At the DFT (PBEsol) level, a defect pair of a Se substitutional on Si and a Si vacancy in 4H-SiC (in the most stable geometry along its diffusion pathway) (remark: a rival form or path lies close; not checked against measurements) shows a lowest eigenvalue of the elastic dipole tensor in charge state -2, with the Fermi level at the VBM (positive for lattice expansion) of -9.8 eV, an intermediate principal double-force moment of the defect (elastic dipole, positive = expansive), charge -2, Fermi level at the top of the valence band of 0.5 eV and a largest principal elastic dipole component, q = -2, Fermi level referenced to and set at the VBM (positive sign for lattice dilation) of 8.7 eV.
At the r2SCAN meta-GGA level, the bound F–vacancy pair, with the vacancy on the Al site, in Ni3Al [Pm-3m] (F coordination: 1 Al + 2 Ni, one Ni shifted from Ni site to Al site, includes vacancy creation, F source: HF (H2 evolved), reference for removed Al: pure element) (remark: not checked against measurements; run without spin, though r2SCAN would give the crystal moments) shows a dissolution energy neglecting zero-point vibrations of 5.01 eV and a solution energy E_sol including zero-point energy of 4.93 eV.
At the PBE0-D3(BJ) on r²SCAN+rVV10 geometries level, the reaction Si-Si + HF → Si-F + H-Si of one molecule with one Si-Si bond in non-crystalline SiC hydrogenated to 42 at.% H (cell formula Si40C44H60) (local geometry of one site picked for a low-lying saddle point: 2.4 Å bond from the attacked Si (bound to 3 C, 1 Si) to the leaving Si (bound to 3 C, 1 Si, angles to the bond 96°, 101° and 118°)) (remark: the glass is a bond-switching model) shows a theoretical Γ-point band gap of the cell before the molecule is introduced of 4.32 eV, a theoretical Γ-point band gap of the supercell in the pre-reaction complex of 4.34 eV, a theoretical transition-state band gap at Γ of 4.37 eV and a theoretical band gap Eg of the simulation cell (Γ point, product) of 4.36 eV.
At the rev-vdW-DF2 level, Si3H8 adsorbed on Si-terminated C54-TiSi2(111) precovered with 8.8 Br per nm² (1.36 nm² cell) (remark: the surface itself rearranges; the layer rearranges into a lower form than its reference; it may split as it lands; the search may have missed a lower arrangement of the layer; may include a further rebuilding of the surface; the layer is metastable) shows a max. Si-H bond length (adsorbate) of 1.50 Å and a Si–Si bond length in the adsorbate of 2.35 Å.
At the ωB97M(2)//PBE0-D3(BJ) level, the gas-phase reaction Ta(tBu)F4 → TaHF4 + Me2C=CH2 (remark: not checked against measurements) shows a single-step barrier height in enthalpy at 298 K of 134.9 kJ mol⁻¹.
At the transition-state theory on optB88-vdW//r²SCAN+rVV10 level, the reaction SiHCl3 → SiHCl2* + Cl* (opening one of the surface's Si-O bonds) on SiO2 (amorphous, dried, strained exposed Si, 1.4 free OH/nm²) (at a gas pressure of 10 Pa, in a 1.45 nm² simulation cell) (remark: r2SCAN+rVV10 missed its lab check on sticking probabilities; one patch of a glass that a learned potential made; the product can fall back, so it assumes a further step that takes 1 s; the slab has a lower form) shows a log10 of the site-normalized net reaction rate in s⁻¹ at 150 °C, with competing channels neglected of 2.1, a log10 of the site-normalized net reaction rate in s⁻¹ at 250 °C, with competing channels neglected of 0.1, a log10 of the site-normalized net reaction rate in s⁻¹ at 350 °C, with competing channels neglected of -1.9 and a log10 of the site-normalized net reaction rate in s⁻¹ at 450 °C, with competing channels neglected of -3.5.
According to rev-vdW-DF2, AlO adsorbed on Mo(110) has a q_Bader(ads) of -0.52 e, an adsorbate-induced work function change, one adsorbate per 1.12 nm² of -0.20 eV and a highest adsorbate normal-mode frequency (harmonic approximation) of 458 cm⁻¹.
At the PBEsol + non-self-consistent spin-orbit coupling on rescaled r²SCAN geometries level, a free-standing 0.69 nm thick (100) film of TaAs [I41md] (4 atomic layers, 300 K, current along [010]) (remark: not checked against measurements; very sensitive to the Fermi level) shows a ballistic-limit G/W (chemical potential shift Δμ = -0.2 eV) of 3.89 G₀/nm, a ballistic-limit G/W (chemical potential shift Δμ = -0.1 eV) of 3.22 G₀/nm, a ballistic-limit G/W (chemical potential shift Δμ = +0.1 eV) of 1.82 G₀/nm and a ballistic-limit G/W (chemical potential shift Δμ = +0.2 eV) of 3.05 G₀/nm.
According to HISS + transition-state theory with a kT/h prefactor, an N vacancy near the interface of Al2O3 on Al0.25Ga0.75N(0001) (1.5 Å into the Al0.25Ga0.75N from interface 1, the Ga face, (0001), of Al0.25Ga0.75N against Al2O3, total charge +1, reaction: the N vacancy + H2 → 2 H on its cations) (remark: one path at one site in one model; the H2 is bound to the site; not checked against measurements) has a log10 kr (s⁻¹, ZPE-corrected, T = 125 °C) of -11.9 and a log10 kr (s⁻¹, ZPE-corrected, T = 400 °C) of -1.6.
At the ωB97M-V without VV10//ωB97X-D3(BJ) level, gaseous VO(OMe)3 (name: trimethoxooxovanadium) shows a permanent dipole moment (PDM) of 0.75 D.
According to r2SCAN meta-GGA, the Σ3 (11-1)/(-1-15)[1-10] asymmetric tilt grain boundary in rock-salt ZrN (remark: not checked against measurements; a lower structure may exist) has a work of separation of the interface of 2.79 J m-2.
According to HSE06 on r²SCAN+rVV10 geometries, rock salt AlN with Zn on 25% of the cation sites and Ta on 12.5% of the cation sites (stress-free, one quasi-random Al30Zn12Ta6N48 cell) (remark: the same calculation in r2SCAN+rVV10 missed its lab check) has an energy relative to the wurtzite phase of 310.7 meV per formula unit.